## Hg$_4$ZnSe$_4$Te [Imm2], ε$_{biax}$ = +1% in the (001) plane
r2SCAN results
total energy per atom referenced to zero strain: 0.757 meV atom⁻¹
average in-plane normal stress (+ tensile, − compressive): 0.420 GPa

## zinc orthosilicate-V [Imma], ε$_{biax}$ = -3% in the (001) plane
PBEsol results
total energy per atom referenced to zero strain: 17.68 meV atom⁻¹
average in-plane normal stress (+ tensile, − compressive): -9.883 GPa

## H-type lanthanum pyrosilicate, uniaxial strain ε = +0.8% along [010]
MACE-MPA-0 (machine-learned potential) results
total energy per atom referenced to zero strain: 0.384 meV atom⁻¹
σ (uniaxial, tension positive): 1.118 GPa

## HgInTeI [P3m1], +1.6% biaxial strain in the (0001) plane, other dimensions held
MACE-MPA-0+D3(BJ) (machine-learned potential) results
total energy per atom referenced to zero strain: 2.915 meV atom⁻¹
average in-plane normal stress (+ tensile, − compressive): 0.772 GPa

## thortveitite-type indium pyrosilicate, uniaxial strain ε = -0.8% along [001]
PET-OMAD-S (machine-learned potential) results
total energy per atom referenced to zero strain: 0.323 meV atom⁻¹
σ (uniaxial, tension positive): -1.067 GPa

## antifluorite dimagnesium germanide [Fm-3m], ε$_{biax}$ = +1% in the (111) plane
optB88-vdW results
total energy per atom referenced to zero strain: 1.588 meV atom⁻¹
average in-plane normal stress (+ tensile, − compressive): 1.153 GPa

## η-AuSn$_4$ [Ccce], under +3.6% shear between [001] and [100]
SevenNet-l3i5 (machine-learned potential) results
total energy per atom referenced to zero strain: 0.837 meV atom⁻¹
tangential stress: 0.280 GPa

## GaAlBi$_2$ [Pmm2], ε$_{biax}$ = -3% in the (001) plane
PBEsol results
remark: doubtful
total energy per atom referenced to zero strain: 11.64 meV atom⁻¹

## Y9In3O2 [P-3m1], +3.6% shear strain between [11-20] and [1-100]
MACE-MPA-0 (machine-learned potential) results
total energy per atom referenced to zero strain: 3.831 meV atom⁻¹
tangential stress: 1.395 GPa

## C$_3$H$_5$N$_9$ [P-1], ε$_{biax}$ = -2% in the (001) plane
rVV10 results
total energy per atom referenced to zero strain: 1.351 meV atom⁻¹
average in-plane normal stress (+ tensile, − compressive): -1.167 GPa

## ScTaO$_4$ (scandium orthotantalate) [P2$_1$], under +3% shear between [100] and [010]
PBEsol results
total energy per atom referenced to zero strain: 4.401 meV atom⁻¹
tangential stress: 4.351 GPa

## InSe (indium(II) selenide) [C2/m], uniaxial strain ε = -2% along [100]
r2SCAN+D3(BJ) results
remark: doubtful: it relaxed to a cell whose proportions differ from the given one's by over 8%
total energy per atom referenced to zero strain: 2.430 meV atom⁻¹
σ (uniaxial, tension positive): -1.418 GPa

## In3B2As5 [Imm2], -1.5% biaxial strain in the (100) plane
GAM results
total energy per atom referenced to zero strain: 5.125 meV atom⁻¹
average in-plane normal stress (+ tensile, − compressive): -2.382 GPa

## Tl$_2$VSCl$_5$ [I4mm], ε$_{biax}$ = +2% in the (001) plane
PBEsol results
total energy per atom referenced to zero strain: 1.223 meV atom⁻¹
average in-plane normal stress (+ tensile, − compressive): 0.432 GPa

## La$_2$Ir$_3$NiP$_4$ [P-4m2], under +1.2% shear between [110] and [001]
CHGNet 0.3.0 (machine-learned potential) results
total energy per atom referenced to zero strain: -0.069 meV atom⁻¹
tangential stress: 0.212 GPa

## ScAlCl$_6$, isolated sheet, under an in-plane biaxial strain of +1.5%
r2SCAN results
total energy per atom referenced to zero strain: 1.926 meV atom⁻¹
mean in-plane 2D stress (positive = tensile): 0.637 N/m